DFT results

According to DFT-PBEsol, TaNbC$_{2}$ in P3m1, no. 156 (in the TaNbN$_{2}$ lattice) has an electronic density of states near the Fermi level (within about 0.2 eV) of 0.650 states/eV per atom.
According to MACE-MPA-0 (machine-learned potential), In$_{2}$NbBr$_{6}$ in C2/m, no. 12 has a volume of 34.4 Å³/atom.
According to DFT-PBEsol, Zr$_{3}$Pt$_{2}$NiGe$_{3}$ in P3m1, no. 156 (-1% (11-20) biaxial strain) has a volume of 18.1 Å³/atom.
According to DFT-HSE06, MnTe$_{2}$ in P6$_{3}$mc, no. 186 (in the TiTe$_{2}$ lattice) has a theoretical band gap E$_{g}$ of 0.00 eV.
According to DFT-PBEsol, Ag$_{4}$CuAl$_{3}$ in P2/m, no. 10 (remark: without LO-TO splitting) has a highest phonon wavenumber at q = 0 (without LO–TO splitting) of 281 cm⁻¹.
At the r2SCAN+D3(BJ) level, YCuP$_{2}$Se$_{6}$ in P-31c, no. 163 shows a directional harmonic mean hole mass ⟨1/m$_{h}$*⟩⁻¹ of 1.593 m₀.
At the PET-OMat-S (machine-learned potential) level, NbSnO4 in Cmmm shows a volume of 12.6 Å³/atom.
According to DFT (LDA), AuHg$_{2}$GaS$_{4}$ in I-42m, no. 121 has a formation enthalpy of -0.40 eV per atom.
According to LDA (VWN), LaZr$_{2}$Ir$_{2}$ in I4/mmm, no. 139 has an electronic density of states near the Fermi level (within about 0.2 eV) of 0.771 states/eV per atom.
At the PET-OMAD-S (machine-learned potential) level, V$_{2}$GaSi in P6$_{3}$/mmc, no. 194 shows a volume of 14.7 Å³/atom.
According to N12, Tl$_{2}$MnF$_{4}$ in I4/mmm, no. 139 has a CBM effective mass of 0.48 m₀.
At the PET-OMat-S (machine-learned potential) level, β-Mn$_{2}$V$_{2}$O$_{7}$ (-0.8% (001) biaxial strain) shows a lowest Γ-point phonon frequency excluding acoustic modes (imaginary reported as negative) of 66.65 cm⁻¹.